Q: What does r²SCAN give for manganese vanadium germanide (Mn2VGe) (space group Fm-3m, no. 225)?
A: The B0 is 109 GPa.

Task: estimate the r²SCAN result for intermetallic VNiAl (space group P4mm, no. 99) (remark: the magnetic order is undecided).
Answer: magnetization M 0.24 μ_B/atom

Q: What does HSE06 give for Ca2Ge2O10TiZr (space group P-1, no. 2)?
A: The theoretical minimum direct energy gap is 5.08 eV.

Q: What does r2SCAN+rVV10 give for GeI8In2 (space group C2/m, no. 12)?
A: The shear modulus is 6 GPa and the modulus of elasticity in tension is 15 GPa.

Task: estimate the the RPA on the spins' coupling (on r2SCAN+U's orbitals) result for hafnium vanadium oxide (HfV2O6) (space group P4_2/mnm, no. 136).
Answer: E_AFM − EFM (RPA) 6 meV per magnetic atom and RPA superexchange coupling across one anion 3.0 meV

Q: What does PBEsol give for intermetallic Ti2ZnIn (space group P4/mmm, no. 123)?
A: The atomic volume is 16.6 Å³ per atom.

Q: What does r²SCAN give for tetragonal spinel CuO4Rh2?
A: The ΔEf is -0.85 eV atom⁻¹.

Q: What does r²SCAN give for the (201) face of hafnium zirconium carbide (HfZr4C4) (space group C2/m, no. 12)?
A: The workfunction is 3.18 eV.

Q: What does r²SCAN give for the (11-2) face of lithium silver gallium fluoride (LiAgGaF5) (space group C2/c, no. 15)?
A: The surface energy γ is 0.48 J/m².

Task: estimate the HSE06 result for cubic AlLaO3 (space group Pm-3m, no. 221).
Answer: theoretical band gap 4.88 eV
Measurements on AlLaO3 (amorphous) find a band gap of 5.6 eV.

Q: What does r²SCAN give for a scheelite-type KO4Tc(001) slab?
A: The surface energy γ is 0.20 J/m².

Q: What does PBEsol+DMFT at 600 K with a fixed double counting, paramagnetic give for intermetallic Mn5Ga3 (space group Cmmm, no. 65)?
A: The charge gap of the paramagnetic DMFT solution is 0.0 eV, the largest instantaneous local magnetic moment along one axis from DMFT is 3.47 Bohr magnetons and the maximum persistent local magnetic moment along one axis in the paramagnetic state (DMFT) is 3.23 Bohr magnetons.

Q: What does r2SCAN+D4 give for a C2F6(131) slab (space group C2/m, no. 12)?
A: The surface energy γ is 0.07 J/m².

Q: What does r²SCAN give for thorium platinum phosphide (ThPtP) (space group P-6m2, no. 187)?
A: The B0 is 156 GPa.

Q: What does r2SCAN+rVV10 give for yttrium indium telluride (YInTe2) (space group R-3m, no. 166)?
A: The shear modulus is 22 GPa and the modulus of elasticity in tension is 54 GPa.

Task: estimate the derived from the RPA on formation and cohesion (on r2SCAN's orbitals) result for barium manganese oxide (Ba2MnO4) (space group I4/mmm, no. 139).
Answer: RPA-calculated energy of formation per atom of oxygen -4.58 eV